{"formula": "Y2GeSiO7", "sg": "Cm", "xc": "MACE-MPA-0+D3(BJ) (machine-learned potential)", "bulk modulus [GPa]": 128}